Computed values

r2SCAN+rVV10 predicts that the reaction SiH3Cl → SiH3* + Cl* (opening one of the surface's Si-O bonds) on amorphous SiO2 dried to 1.4 free OH per nm², with strained Si atoms exposed (1.45 nm² periodic slab model) (remark: an unconfirmed saddle; one patch of a glass that a learned potential made; the slab has a lower form) has a Bader charge on the reacting O atom in the transition state of -1.68 e and a Bader charge on the reacting Cl atom in the transition state of -0.76 e.